Simulation summary

the Pt-Au compound Pt<sub>2</sub>Au (I4/mmm, No. 139) was studied in EAM (force field), where its volume per atom equals 15.8 Å³/atom. Hf2SnN (R-3m) was studied in r2SCAN, where its volume per atom equals 16.8 Å³/atom. the Fe-Rh compound Fe<sub>2</sub>Rh (Fd-3m, No. 227) was studied in PBEsol, where its volume per atom equals 11.7 Å³/atom. Mg3SSe2 (Immm) was studied in PBEsol+D3, where its volume per atom equals 19.3 Å³/atom. Within PET-OMat-S (machine-learned potential), calcium nickel copper silicide (CaNiCuSi) (P-6m2, No. 187) is found to have a volume per atom of 17.5 Å³/atom. Within PET-OMAD-S (machine-learned potential), GaAl<sub>2</sub>PAs<sub>2</sub> (P3m1, No. 156) is found to have a volume per atom of 22.0 Å³/atom. CuInSiTe<sub>4</sub> (I-4, No. 82) was studied in LDA, where its volume per atom equals 29.9 Å³/atom. RbCdPO4 (I-4) was studied in r2SCAN, where its volume per atom equals 19.0 Å³/atom. inverse Heusler Mn<sub>2</sub>RuSn (-1.5% biaxial strain in the (111) plane) was studied in r2SCAN, where its volume per atom equals 15.4 Å³/atom. Ba<sub>4</sub>SeSH<sub>4</sub> (Cmmm, No. 65) was studied in optB88-vdW, where its volume per atom equals 24.2 Å³/atom. Within r2SCAN+SOC, strontium silver nitride (Sr<sub>4</sub>Ag<sub>2</sub>N) (I4/mmm, No. 139) is found to have a volume per atom of 30.7 Å³/atom. beryllium telluride (BeTe) (P4<sub>2</sub>/mnm, No. 136) (-2% uniaxial strain along [110]) was studied in r2SCAN, where its volume per atom equals 23.6 Å³/atom. Within SevenNet-0 (machine-learned potential), InAl3P3Sb (P3m1) is found to have a volume per atom of 24.1 Å³/atom. Within vdW-DF2, silver hafnium chloride (Ag<sub>2</sub>HfCl<sub>6</sub>) (P-31m, No. 162) is found to have a volume per atom of 27.6 Å³/atom. Within HSE06, the La-Au-Zn compound LaAu<sub>2</sub>Zn<sub>2</sub> (Fmmm, No. 69) is found to have a volume per atom of 21.2 Å³/atom. Within PBEsol, beryllium zinc selenide (BeZnSe<sub>2</sub>) (P-4m2, No. 115) is found to have a volume per atom of 19.5 Å³/atom. Within BLYP, Na2PdClBr3 (Amm2) is found to have a volume per atom of 30.1 Å³/atom. Within HSE06, ordered Mg<sub>3</sub>Al<sub>0.5</sub>Ga<sub>0.5</sub> (P4/mmm, No. 123) is found to have a volume per atom of 20.7 Å³/atom. B3 BeSe (at 20 GPa) was studied in PET-OMAD-S (machine-learned potential), where its volume per atom equals 14.1 Å³/atom. CaAu5 (F-43m) was studied in PBEsol, where its volume per atom equals 19.2 Å³/atom. Within HISS, ordered CdSn<sub>0.5</sub>Si<sub>0.5</sub>As<sub>0.5</sub>Sb<sub>1.5</sub> (P1, No. 1) is found to have a volume per atom of 30.3 Å³/atom. Within MS0, Sr2LuAsO6 (C2/m) is found to have a volume per atom of 12.8 Å³/atom. Within r2SCAN+rVV10, FePt2Rh (I-4m2) (at 4 GPa) is found to have a volume per atom of 13.9 Å³/atom. Within r2SCAN+SOC, the Ba-Mg-Ag compound BaMg<sub>2</sub>Ag<sub>3</sub> (P6/mmm, No. 191) is found to have a volume per atom of 24.0 Å³/atom.